At the rev-vdW-DF2 level, NiAs-type SnCu in P6_3/mmc, #194 shows a frequency of the lowest Γ-point optical mode (negative values denote imaginary frequencies) of 109.5 cm⁻¹.

At the TASK level, In1 Mg4 Nb1 O8 in F-43m, #216 shows a m_h* (harmonic average over directions) of 1.105 mₑ.

According to PET-OMAD-S (machine-learned potential), InB4PAs4 in I-4 has a formation energy from the elements of 0.04 eV atom⁻¹.

According to r2SCAN, As2 Ba1 Sr2 in P-3m1, #164 (remark: doubtful: two programs disagree under PBEsol) has a conduction-band effective mass of 0.68 mₑ.

At the r2SCAN level, Mn1 Pb1 Rh1 Ti1 in F-43m, #216 shows an atomic volume of 15.4 Å³ per atom.

According to OFR2, Al2 Cu1 Mo1 in P4/mmm, #123 has a formation energy from the elements of -0.23 eV atom⁻¹.

According to LDA, Cu2 Sn1 in Fm-3m, #225 has a frequency of the lowest Γ-point optical mode (negative values denote imaginary frequencies) of 131.8 cm⁻¹.

At the evGW0@r2SCAN level, Al2 F9 Sc1 in P-3m1, #164 shows a calculated E_gap of 12.48 eV.

According to GLLB-SC, B2 C1 Se1 in I-42d, #122 has a m_h* (harmonic average over directions) of 0.346 mₑ.

According to optB86b-vdW, Al2 Cu1 Pt1 in Cm, #8 has a density of states within about 0.2 eV of the Fermi energy of 0.256 states/eV per atom and an average v_F of 7.796 10⁵ m/s.

According to r2SCAN+SOC, Lu3 P6 Y1 Zr2 in Amm2, #38 (biaxially strained by -1.5% in the (010) plane) has a density of states within about 0.4 eV of the Fermi energy of 0.248 states/eV per atom.

At the r2SCAN level, Hg2 Mg1 O3 in Immm, #71 (remark: doubtful: it relaxed to a cell whose proportions differ from the given one's by over 8%) shows a formation energy from the elements of -1.08 eV atom⁻¹.

According to r2SCAN, Ni1 Pt1 Si1 in P3m1, #156 (+1.2% strain applied along the [1-100] axis) has an a of 3.886 Å, a unit-cell edge length c of 6.237 Å, a crystal density of 11.57 g/cc, an average nearest-neighbor distance of 2.318 Å, a minimum distance from Pt to its nearest neighbors of 2.382 Å and a maximum distance from Pt to its first-shell neighbors of 2.842 Å.

According to LDA, Al1 Rh3 in P6_3/mmc, #194 has a formation energy from the elements of -0.46 eV atom⁻¹.

At the r2SCAN level, K2FCl in R-3m (remark: doubtful) shows a m_h* (harmonic average over directions) of 2.093 mₑ.

According to r2SCAN, Ge1 Pt2 Sn1 Zr2 in R3m, #160 (at the lattice parameters of Ti2Pt2GeSn) has an average nearest-neighbor distance of 2.593 Å and a mean first-shell distance at the Zr site of 2.803 Å.

At the AM05 level, defect chalcopyrite MnGa2S4 shows a net spin moment of 0.71 μB per atom.

According to HSEsol, Cu2 Hg1 S1 Sn1 Te3 in Cm, #8 (at p = 3 GPa) (remark: doubtful) has a calculated minimum direct band gap of 0.568 eV.

At the LDA level, chalcopyrite-type CuPN2 shows an atomic volume of 9.3 Å³ per atom.

At the PBEsol level, Al5 Ti3 in Pmmm, #47 (remark: without LO-TO splitting) shows a top zone-centre optical mode of 359 cm⁻¹.

At the rVV10 level, Hf1 Se2 Sn1 Te2 in P-3m1, #164 shows an atomic volume of 29.2 Å³ per atom.

According to r2SCAN, LaCu3Si in P4mm has a density of states within about 0.2 eV of the Fermi energy of 0.550 states/eV per atom, an intraband plasma frequency ω_p (isotropic average) of 4.697 eV, an in-plane Drude plasma frequency of 4.122 eV, a c-axis unscreened plasma energy of 5.674 eV, a direction-averaged resistivity scaling figure of merit (ρ_0λ) of 12.54 10⁻¹⁶ Ω m² and a (ρλ)_ab of 13.97 10⁻¹⁶ Ω m².

According to r2SCAN, Bi1 F3 Fr2 H3 Rb1 in Fmm2, #42 has a m_h* (harmonic average over directions) of 1.071 mₑ and a Γ-point frequency of the computational cell's topmost phonon branch of 1380 cm⁻¹.

At the PET-OMAD-S (machine-learned potential) level, Al2 As5 Ga2 In1 in I-4m2, #119 shows a shear modulus (VRH average) of 32.65 GPa, a Young's modulus (Voigt–Reuss–Hill average) of 83.51 GPa, a second-order elastic constant C11 of 113.4 GPa, a second-order elastic constant C12 of 26.84 GPa, a second-order elastic constant C13 of 48.36 GPa and a second-order elastic constant C33 of 91.97 GPa.

At the MACE-MPA-0+D3(BJ) (machine-learned potential) level, Ba1 I1 Pb1 in R-3m, #166 shows a compression modulus of 12 GPa.

At the r2SCAN level, F3 Li2 Na1 O3 W1 in R3, #146 shows a m_h* (harmonic average over directions) of 4.060 mₑ, a Γ-point frequency of the computational cell's topmost phonon branch of 938.1 cm⁻¹ and an energy relative to the composition-weighted average of Na3WO3F3 and Li3WO3F3 in their R3 forms of -1.897 meV atom⁻¹.

According to PET-OMat-S (machine-learned potential), Ti5VAu2 in P-4m2 has a formation energy from the elements of -0.31 eV atom⁻¹.

At the r2SCAN level, ScInN2 in R3m (+1.5% uniaxial strain along [0001]) shows an average Poisson strain of -0.377 %.

At the TASK level, Al3 As2 P1 in Imm2, #44 (at p = 2 GPa) shows a calculated E_gap of 2.32 eV.

At the r2SCAN level, At1 K1 O3 in R3c, #161 shows a formation energy from the elements of -1.07 eV atom⁻¹.

At the r2SCAN level, In3 Pb1 in Pm-3m, #221 shows a crystal density of 8.183 g/cc, an average nearest-neighbor distance of 3.408 Å, an a of 4.819 Å and a mean bond length between the Pb site and its 12 nearest neighbours of 3.408 Å.

At the MACE-MPA-0 (machine-learned potential) level, Cu1 Ga2 In1 La1 in I-4m2, #119 (remark: without LO-TO splitting) shows a top zone-centre optical mode of 220 cm⁻¹.